DFT results

compound, space group, theory, remark, energy of mixing from VMoS4 and TiMoS4 in the C2/m structure [meV/atom]
titanium vanadium molybdenum sulfide (TiVMo2S8), No. 2, rVV10, doubtful: the cell and its end members may not have kept one structure, 5.555